First-principles data

When one H2 molecule in FSG (SiOF) with 7 at.% F (modeled as Si36F8O68) is calculated with PBE0-D3(BJ) on r2SCAN+rVV10 geometries (remark: not checked against measurements; the glass is a bond-switching model), the median activation energy of permeability for 5 model cells (peak of the lowest-barrier path across the glass, gas-phase reference) is 0.19 eV and the migration barrier from the lowest-energy site to the highest saddle point on the most favorable path through the glass, median across 5 simulation cells is 0.33 eV. We ran HSE06-D3(BJ)//r2SCAN+rVV10 on the etch step (*O)2SiF2 + FNO(g) → (*O)SiF3 + *ONO (FNO breaking the Si-O back bond; once the site has reacted with 1 HF) on (101) face of low cristobalite (SiO2) bearing 4.9 F atoms per nm² (1.63 nm² cell) and found that its theoretical band gap of the thin slab before the reaction step, including surface states is 8.18 eV, its pre-reaction highest occupied energy level of the slab with respect to vacuum is -10.2 eV, its lowest unoccupied orbital energy of the initial slab on the absolute vacuum scale is -2.02 eV and its theoretical thin-slab energy gap with the products still on the surface, taking surface states into account is 4.87 eV. When an In atom (neighbours O at 2.07, 2.07, 2.07, 2.16 and 2.19 Å; nearest metal In at 3.15 Å) in amorphous In2O3 (defect-free, quenched sample 2) is calculated with r2SCAN meta-GGA (remark: not checked against measurements; a learned potential made the glass), the In 1s binding energy shift in the initial-state approximation, relative to the In mean in the pristine film is -0.34 eV. When POF3_ads on iridium (111) is calculated with r2SCAN+rVV10//rev-vdW-DF2 (remark: the same calculation in rev-vdW-DF2 missed its lab check on binding energies), the adsorption free energy in the harmonic approximation at 200 °C and 10 Pa is 0.64 eV, the adsorption free energy in the harmonic approximation at 300 °C and 10 Pa is 0.90 eV and the adsorption free energy in the harmonic approximation at 400 °C and 10 Pa is 1.16 eV. When In substituting for one Al atom in the outermost atomic layer of Al-terminated Al3Ta(110) is calculated with r2SCAN+rVV10 on rescaled rev-vdW-DF2 geometries (remark: the same calculation in rev-vdW-DF2 missed its lab check on pure metals), the reaction energy of In-for-Al substitution by InH3 gas, with 3/2 H2(g) and solid Al as by-products is -1.95 eV and the E_segr from a like site at 5.3 Å depth to this site (negative if exothermic) is -0.98 eV. When a freestanding 0.44-nm-thick (100)-oriented thin film of ruthenium monosilicide (Pm-3m) (3 atomic layers, both faces Si-terminated) is calculated with RPBE on rescaled r2SCAN geometries (remark: not checked against measurements), the energy per atom relative to the bulk crystal at 0 K (excess atoms referenced to diamond-structure Si) is 0.608 eV per atom and the excess energy per unit nominal surface area at 0 K with diamond-structure silicon as the reference for surplus atoms is 1.68 J m⁻². When the reaction GeH4(g) → GeH3* + H* (dissociative adsorption) at the two atoms of one dimer (bare Si and bare Si) on clean strained-Si (001) surface (2×1, +1.5% in-plane strain) (2.44 nm² cell) is calculated with transition-state theory on r2SCAN+rVV10 (remark: this method missed its lab check on barriers), the log10 of the reaction rate per free site in s⁻¹ from the gas at 1 Torr and 400 °C is 3.6, the log10 of the reaction rate per free site in s⁻¹ from the gas at 1 Torr and 600 °C is 3.5, the log10 of the reaction rate per free site in s⁻¹ from the gas at 1 Torr and 800 °C is 3.5, the log10 of the reaction rate per free site in s⁻¹ from the gas at 1 Torr and 1000 °C is 3.5, the log10 of the rate constant in s⁻¹ from the adsorbed state at 400 °C is 10.1 and the log10 of the rate constant in s⁻¹ from the adsorbed state at 600 °C is 10.6. We ran harmonic transition-state theory on optB88-vdW//rev-vdW-DF2 on the I-transfer step from adsorbed MoI3 to the Mo(321) surface, MoI3* → MoI2* + I* (remark: the same calculation in rev-vdW-DF2 missed its lab check on barriers; a bond is so stretched that an adsorbate may be little more than its pieces) and found that its lg(k_fwd/s⁻¹) at 200 °C is 11.5, its lg(k_fwd/s⁻¹) at 300 °C is 11.6 and its lg(k_fwd/s⁻¹) at 400 °C is 11.7. We ran r2SCAN-D4//PBE0-D3(BJ) on the gas-phase reaction Li(dmap) + H2O → Li(OH) + Hdmap (dmap: 1-dimethylamino-2-propoxo) (remark: not checked against measurements; the saddle lies below the separated products; the reactants first form a complex; the barrier from the reactants' complex may be much higher) and found that its ΔH^‡ at 298 K for one step, referenced to isolated reactants is -94.4 kJ mol⁻¹. We ran r2SCAN+rVV10 on the reaction O-MoF5* + H2O → O-MoF4(OH)* + HF (co-reactant's ligand exchange; following O-H* + MoF6 → O-MoF5* + HF; the grafted Mo is bonded to one O of the surface) on (0001)-oriented α-Al2O3 with a hydroxylated surface, 15.3 bridge-bonded OH per nm² (1.37 nm² cell) (remark: not checked against measurements) and found that its adsorption energy prior to reaction, negative for binding is -0.70 eV, its reaction energy at the most stable site found, from separated reactants to separated products is 0.17 eV and its E(adsorbed products) − E(separated reactants), before desorption is -0.65 eV. When Al0.75Sc0.25N in the flat-layer P6_3/mmc-type hexagonal structure (planarity imposed), 8.33% of cation sites occupied by Y (clamped to the wurtzite phase's (0001) plane at -1% biaxial strain, one quasi-random Al32Sc12Y4N48 cell) is calculated with HSE06 on r2SCAN+rVV10 geometries (remark: not checked against measurements), the valence-band edge referenced to that of the wurtzite film, with anion-site alignment is 1.30 eV and the CBM relative to the wurtzite film's CBM (anion-aligned) is -0.69 eV. When wz-Zn0.67Mg0.33O with La and compensating vacancies on 12.5% and 6.25% of the cation lattice sites, respectively (stress-free, one quasi-random Zn23Mg16La6O48 cell, single domain) is calculated with r2SCAN+rVV10, the frozen-ion piezoelectric stress coefficient e33 is -0.36 C/m², the e33 (internal-strain contribution) is 1.82 C/m² and the clamped-ion C33 is 260 GPa. We ran r2SCAN+rVV10 with HSE06 band edges on rhenium incorporated on the boron sublattice (Re(B)) in h-boron nitride (P63/mmc) (remark: such peaks were too low in GaN) and found that its emission peak energy for radiative electron capture in charge state +1 is 2.75 eV. When a Zn atom (bonded to 4 O at 1.97 to 2.12 Å) in amorphous InGaZnO4 of low density (5.24 g/cm³) (defect-free, quenched sample 6) is calculated with LAK on r2SCAN geometries (remark: such values missed their lab check; a learned potential made the glass), the ⁶⁷Zn quadrupolar coupling constant C_Q is 34.0 MHz. When Hacac adsorbed on Sc/Si-terminated ScSi(010) (axes c < a < b) (Hacac: acetylacetone (enol)) is calculated with detailed balance with unit sticking on r2SCAN+rVV10//rev-vdW-DF2 (remark: the same calculation in rev-vdW-DF2 missed its lab check on binding energies; the program warned about an electronic state), the log10 of the thermal desorption rate constant k_des in s⁻¹ at 200 °C is -12.0, the log10 of the thermal desorption rate constant k_des in s⁻¹ at 300 °C is -6.6 and the log10 of the thermal desorption rate constant k_des in s⁻¹ at 400 °C is -2.9. We ran r2SCAN meta-GGA on a Ga atom (neighbours O at 1.86, 1.91, 1.93, 1.99 and 2.18 Å; nearest metal Ga at 3.01 Å; 4.44 Å from the defect) at an O vacancy (charge +1; the missing O was bonded to 3 Ga; nearest metals Ga at 1.7 Å, Ga at 1.9 Å, Ga at 2.1 Å, Ga at 2.8 Å and Zn at 3.1 Å) in amorphous GaZnO_x (Ga/Zn = 5/1) (remark: a learned potential made the glass; this form is never the stable one in HSE06) and found that its atomic s spin population ρs in the PAW sphere is 0.004 electrons, its α minus β p-electron population in the atom's PAW sphere is 0.003 electrons and its l = 2 spin population in the atom's PAW augmentation sphere is 0.001 electrons.